DFT results

bare InP (110) substrate, surface P atom (bonded to 3 In, and to In of the adsorbate; 0.1 Å below the adsorbate-free surface's top heavy atom) beside reacted InMe3 (split into C2H6In (on In and P) and CH3 (on P)), areal coverage of 0.68 per square nanometer by r2SCAN+rVV10 (remark: other products may be lower) => shortest P–In bond 2.51 Å, length of the longest phosphorus–indium bond 2.59 Å, P–In bond length to the adsorbate 2.78 Å
reaction Ru(cymene)(chd)* → Ru(cyclo[CH2CHCHCHCHCH])(cymene)* + H* on Ru(10-15) precovered with 5.9 NH per nm², 1.69 nm² cell, chd: 1,3-cyclohexadiene, cymene: p-cymene by harmonic transition-state theory on RPBE//rev-vdW-DF2 (remark: the layer rearranges into a higher form than its reference, and a lower one may exist; an adsorbate's ring lies on the surface, and has nearly left its metal; an adsorbed state may be short-lived; the search may have missed a lower arrangement of the layer; may be too fast, as any rise to the separated fragments isn't counted; the reactant is unbound in this method, so this means little) => log10 of the forward rate coefficient in s⁻¹ at 200 °C 10.4, log10 of the forward rate coefficient in s⁻¹ at 300 °C 10.9, log10 of the forward rate coefficient in s⁻¹ at 400 °C 11.3
decomposition of surface-bound CH₃CH(CH₃)OH to surface-bound CH₃CH(CH₃)O and hydrogen adatom on Co(0001) by harmonic transition-state theory on RPBE//rev-vdW-DF2 => log10 of the forward rate coefficient in s⁻¹ at 200 °C 4.5, log10 of the forward rate coefficient in s⁻¹ at 300 °C 6.0, log10 of the forward rate coefficient in s⁻¹ at 400 °C 7.0, log₁₀(k_−1/s⁻¹), reverse step, per site with θ = 1 for each reacting adsorbate, T = 300 °C 1.3, base-10 logarithm of the reactive sticking coefficient at 300 °C -11.6
alpha-Al₂O₃, substitutional arsenic impurity at the oxygen site, best-case growth conditions for incorporation, μ_As = 0 eV and μ_O = -4.68 eV with the elemental standard states as zero by r2SCAN with HSE06 band edges (remark: an unsure finite-size correction; not checked against measurements) => formation energy at the VBM for charge state +6 -7.25 eV, formation energy at the VBM for charge state +4 -5.91 eV
Mo(110) with no preadsorbed species, band of the bend of CH bonded to two C and two Mo (mixed with the C-C stretch of CH bonded to two C and Mo; C-C stretch of CH bonded to two C and two Mo; the 2nd highest in wavenumber of 7 such; one mode per cell) at the reacting site after the step RuCp2 → Ru(C5H5)* + C5H5*, in-plane cell area of 1.1 nm² by PBEsol (remark: not checked against measurements; the product may have lower forms) => surface-normal component of the infrared intensity per cell 0.0 km/mol
La-doped antipolar orthorhombic Pbca ZrO₂ with 6.25% La on the cation sites and 1.56% charge-compensating O vacancies on the O sites, Zr₃₀La₂O₆₃ SQS supercell, one configuration, matched to the polar phase's (111) plane at +1% biaxial strain, own lowest-energy orientation by HSE06 on r2SCAN+rVV10 geometries (remark: not checked against measurements) => energy relative to the polar o-phase (Pca2_1) film 0.2 meV per formula unit
rhombohedral LaAlO3 in R-3c, Si migration by the interstitial mechanism, path: the lowest for long-range travel, charge 0 by HSE06 (remark: depends on the cell's size; not checked against measurements) => E_mig 1.53 eV
the gas-phase ligand exchange Mo(CH2CHCH2)Cp(CO)2 + Al(CH3)3 → Mo(CH3)Cp(CO)2 + Al(CH2CHCH2)(CH3)2 by r2SCAN-D4//ωB97X-D3(BJ) (remark: not checked against measurements) => 298 K reaction enthalpy 150.8 kJ mol⁻¹
alpha-quartz SiO₂(0001) carrying 9.7 geminal silanols per square nanometre, band of the rock of CH3 bonded to Si (the 3rd highest in wavenumber of 3 such; one mode per cell) at the reacting site after the step O-H* + SiMe3(NMe2) → O-SiMe3* + HNMe2, in-plane cell area of 1.4 nm² by PBEsol (remark: such values missed their lab check in r2SCAN+rVV10; the product may have lower forms) => wave number (harmonic) 643 cm^-1
amorphous In-Ga-Zn oxide (In:Ga:Zn = 5:1:3), O atom (bonded to 4 In; 3.07 Å from the defect) at an O vacancy (charge +2; the missing O was bonded to 3 In and 1 Zn; nearest metals Zn at 2.2 Å, In at 2.4 Å, In at 2.5 Å, In at 2.6 Å and In at 3.0 Å) by r2SCAN (remark: not checked against measurements; a learned potential made the glass; without the cell's charged background, about 0.2 eV higher per unit of positive charge; with the core hole its sign may differ) => ΔEB(O 1s, initial state) with respect to the pristine-film O average 0.49 eV, initial-state O 1s core-level shift (CLS) from the same atom's binding energy in the pristine structure 0.22 eV
the aqueous cleavage of the Sn-N bond of SnF3-NHSn(OH)3 (a cluster model of the oxidised surface of a nitride of Sn) by HF2⁻, 3 further explicit waters, etchant at 1 mol/L, a path on which the metal first binds the new group by ωB97M-V/C-PCM//B3LYP-D4 (remark: this method missed its lab check; the change with temperature is unreliable; the metal has fewer neighbors than in many solids, so may react far more easily than its film; the metal may hold too few waters; ωB97M-V's barriers on metals are below measured ones; forms with a further bridge, which can be much lower, were left out) => log₁₀(k_TST/s⁻¹) per bond (80 °C, [etchant] = 1 M) -2.8
O_i defect in amorphous Ga-Zn oxide, cation ratio Ga:Zn = 2:1, at a site where it rests at charge 0 as a peroxide ion, with O bonded to Ga at 1.95 Å, Zn at 2.03 Å, Ga at 2.03 Å, and O bonded to Ga at 1.99 Å, Zn at 2.22 Å by HSE06 (remark: a learned potential made the glass; not checked against measurements, and a related check on crystals missed; one site in one model; includes a lasting rearrangement of the glass) => trap level Et − Ev (0/-2) 1.38 eV
2H-MoSe₂ in P6₃/mmc, manganese at an interstitial site by HSE06 (remark: a lower state may be missing; a less sure level; less sure for a partly filled d or f shell; this method missed its lab check) => trap level Et − Ev (+2/+1) 0.90 eV, trap depth Ec − Et (+2/+1) 0.51 eV
otherwise H-terminated Si(001)-(2×1), reaction Ga(CH3)2* + H* → GaCH3* + CH4(g) (elimination from an adsorbed fragment; the group's CH3 leaves with the other site's H) at the two atoms of one dimer (Ge-Ga(CH3)2 and Ge-H), in-plane supercell area of 2.36 nm² by transition-state theory on rev-vdW-DF2//r2SCAN+rVV10 (remark: not checked against measurements) => log10 of the barrier-crossing rate constant (k in s⁻¹) at 400 °C 0.5, log10 of the barrier-crossing rate constant (k in s⁻¹) at 600 °C 3.2, log10 of the barrier-crossing rate constant (k in s⁻¹) at 800 °C 5.0, log10 of the barrier-crossing rate constant (k in s⁻¹) at 1000 °C 6.2
Nb interstitial in a-Cu₅₀Zr₅₀, initial guess: largest voids, structure relaxed, mean across sites by PBEsol on r2SCAN geometries (remark: the same calculation in r2SCAN missed its lab check; a learned potential made the glass; other atoms move most in some hops; single hops understate the barrier to diffusion) => Em of the easiest single hop 0.75 eV
MoSi₂(110)/wz-Al₀.₈₆Sc₀.₁₄N(0001)/MoSi₂(110) stack in short circuit, 8 cation planes thick, ordered alloy with zigzag chains of the rarer cation, tetragonal MoSi2 strained to fit the film, abrupt single-domain model, at the interface that the polarization points away from by r2SCAN+rVV10 (remark: not checked against measurements; the electrode is strained by up to 7.5%; an electrode reconstructed) => 2D density of Sc(film)···Si(electrode) close contacts 4.9 per nm², min. contact length (film Sc to electrode Si) 2.73 Å, interatomic distance averaged over Sc(film)···Si(electrode) contacts 2.99 Å, 2D density of Al(film)···Mo(electrode) close contacts 6.6 per nm², min. contact length (film Al to electrode Mo) 2.83 Å, interatomic distance averaged over Al(film)···Mo(electrode) contacts 3.13 Å
Ni1 Si2 in Fm-3m, copper diffusing by the vacancy mechanism, on the Si sublattice, in a pair with one Si vacancy by r2SCAN (remark: this method missed its lab check) => activation energy for diffusion with a frozen-in vacancy concentration 1.79 eV
amorphous Ga-Zn oxide (Ga:Zn = 1:2), Zn atom (neighbours O at 1.93, 1.94 and 2.00 Å; H at 1.69 Å; nearest metal Ga at 2.90 Å; 1.69 Å from the defect) at interstitial H (charge -1; as H on metal; nearest metals Zn at 1.7 Å, Ga at 1.8 Å, Ga at 2.7 Å, Zn at 2.8 Å and Zn at 3.0 Å) by LAK ΔSCF on r2SCAN geometries (remark: not checked against measurements; a learned potential made the glass; usually not the lowest form at this charge; includes a lasting rearrangement of the glass; without the cell's charged background, about 0.2 eV higher per unit of positive charge) => Zn 2p core-level shift (CLS) from the mean Zn binding energy in the pristine film -0.03 eV
In-Zn-O in the amorphous phase (In:Zn at. ratio 5:1), O atom (bonded to 4 In; 2.92 Å from the defect) at an O vacancy (charge +2; the missing O was bonded to 3 In; nearest metals In at 2.5 Å, In at 2.6 Å, In at 2.6 Å, In at 3.4 Å and In at 3.4 Å) by LAK on r2SCAN geometries (remark: such values missed their lab check; a learned potential made the glass; the sign means little, as η is near 1) => ¹⁷O quadrupole coupling C_Q (eQV_zz/h) 3.55 MHz
cubic Sc₂O₃ in Ia-3, platinum at an interstitial site by DD-RSH-CAM (remark: a further charge may be stable; a lower state may be missing; this method missed its lab check) => maximum stable charge state, q_max 4 e
As1 In1 in F-43m, (111)[11-2] shear with a fixed superimposed hydrostatic pressure of 8 GPa, other stresses relaxed to their hydrostatic values, stress and strain in excess of the hydrostatic preload by r2SCAN => min. In-As distance at max. stress (neighbors defined at zero strain) 2.55 Å, length of the longest original In–As bond at the stress maximum 2.58 Å
In-Ga-O in the amorphous phase (In:Ga at. ratio 2:1), In atom (bonded to 6 O; 2.38 Å from the defect) at an O vacancy (charge +2; the missing O was bonded to 2 In and 2 Ga; nearest metals Ga at 2.3 Å, Ga at 2.3 Å, In at 2.4 Å, In at 2.4 Å and In at 3.6 Å) by LAK on r2SCAN geometries (remark: such values missed their lab check, which had only other elements; a learned potential made the glass) => nuclear quadrupole interaction constant C_Q(¹¹⁵In) 186 MHz
the reaction Sc(Me-amd)Cp2* → Sc(Me-amd)(Cp)* + (Cp)* on Al/Sc-terminated Al3Sc(111) precovered with 2.5 CH3CH(CH2)CH3 per nm², 2.03 nm² cell, Me-amd: N,N'-dimethylacetamidinate by optB88-vdW//rev-vdW-DF2 (remark: the same calculation in rev-vdW-DF2 missed its lab check on clean surfaces' barriers; the barrier may be far too high, as the path may not begin at the reactant's lowest pose; the barrier may be far too high, as the top wasn't joined to the reactant; no saddle, as the path falls straight to the products) => forward barrier on the proposed reaction coordinate, measured from the adsorbed reactant 1.32 eV
otherwise H-covered diamond(110), reaction NH2* → NH* + H* (decomposition of an adsorbed fragment; the group's H moves to a surface C atom that is bonded to its site) at two bonded surface atoms (C-NH2 and bare C), in-plane supercell area of 1.07 nm² by transition-state theory on HSE06-D3(BJ)//r2SCAN+rVV10 with a ωB97M-V cluster correction (remark: r2SCAN+rVV10 missed its lab check on barriers) => log10 of the barrier-crossing rate constant (k in s⁻¹) at 700 °C 4.2, log10 of the barrier-crossing rate constant (k in s⁻¹) at 900 °C 5.7, log10 of the barrier-crossing rate constant (k in s⁻¹) at 1100 °C 6.8
amorphous Si3N4 with 4.3 NH2 and 4.3 NH per nm², etch step (*N)3Si(OH) + H2O(g) → (*N)2Si(OH)2 + *NH (H2O breaking the Si-N back bond, with a neighbouring group of the surface as the proton's relay), at the Si that starts bonded to O at 1.65, N at 1.73, N at 1.78 and N at 1.79 Å, whose 1.73 Å bond breaks, 1.16 nm² cell by RPBE//r2SCAN+rVV10 (remark: not checked against measurements; its edge-sharing tetrahedra may be unusually reactive; one patch of a glass that a learned potential made; one site of one small amorphous model; the surface is metastable, as it has a lower form) => reaction energy from separated reactants to product 0.32 eV
aqueous [RuO(C2O4)(H2O)3], octahedral, triplet, ligand bound by 2 carboxyl O; ligand, in any protonation state: oxalate by ωB97M-V/SMD//B3LYP-D4 with 12 explicit outer waters => summed IAO partial charge of the outer waters 0.22 e
bare Ta(110), ordered monolayer of the phosphonic acid C12H24F3O3P (R-PO(OH)2 → RPO3H* + ½ H2, R = 12,12,12-trifluorododecyl), 4.35 molecules per nm², 1 per cell by optB88-vdW on rev-vdW-DF2 geometries (remark: not checked against measurements; noisy by about 0.05 eV) => bare-substrate work function 4.99 eV
otherwise H-terminated Si(110), band of the rock of BH2 bonded to two Ge (mixed with the twist of BH2 bonded to two Ge; one mode per cell) at the reacting site after the step B2H6(g) → BH3* + BH3(g) (at two bonded surface atoms (bare Ge and bare Ge)), in-plane cell area of 1.3 nm² by PBEsol (remark: not checked against measurements; the product may have lower forms; rough, from few k-points) => infrared band strength per cell, summed over the two in-plane axes 130 km/mol
zinc-blende GaAs, complex of a substitutional silicon impurity at the arsenic site and a substitutional zinc impurity at the gallium site, charge -1, spin 1/2, about C3v symmetry, nucleus: As with 4 Ga at 2.45 to 2.48 Å, 3.95 Å from the atom with the most spin, mean of 3 alike by HSE06 (remark: the isotropic part lacks core polarization; in a test radical the isotropic part was over 25% off the all-electron value) => principal HFCC A(⁷⁵As), smallest in magnitude 20.6 MHz, arsenic-75 hyperfine tensor eigenvalue with the middle absolute value 21.5 MHz, ⁷⁵As principal hyperfine coupling constant of largest magnitude 68.4 MHz
decomposition of surface-bound SiH₂ to surface-bound SiH and hydrogen adatom on Pt(111) by rev-vdW-DF2 (remark: the saddle is mainly another motion than the bond's breaking) => transition-state Si–H bond length for the bond being broken 1.52 Å, imaginary frequency of the transition state (magnitude, rigid slab) 138 cm^-1, q_ads(TS), net Bader charge 1.03 e, zero-point energy correction to the forward activation energy -0.03 eV
one B atom on free-standing monolayer 1H-WSe₂ with a double Se vacancy spanning both faces at minimum separation, at the point of landing by HSE06-D3(BJ) on r2SCAN+rVV10 geometries (remark: bonds of the sheet break open) => total magnetic moment 1 μB, theoretical electronic bandgap at the Gamma point (periodic sheet, 79 atoms) 0.69 eV
W(110) with no preadsorbed species, band of the Mo-O stretch of O bonded to Mo and W (mixed with the W-O stretch of O bonded to Mo and W; one mode per cell) at the reacting site before the step MoO2Cl* → MoO2* + Cl* (earlier: MoO2Cl2 dissociates at its bond to Cl), in-plane cell area of 1.1 nm² by r2SCAN+rVV10 (remark: other bonds also changed, which the equation doesn't show) => mean length of the bonds involved in the stretch 1.877 Å, Cartesian interatomic force constant along the bond 14.8 eV/Å², relative contribution of the named vibration to the band 62 %